Simulation summary

With the relaxation of a second structure type (r²SCAN+rVV10), we obtain for CdSiP2 (I-42d) a DFT energy gap shift ΔE_g (initial phase → α-NaFeO2-type polymorph) of -1.53 eV and a relative volume change on going to the α-NaFeO2-type phase of -18.2 %.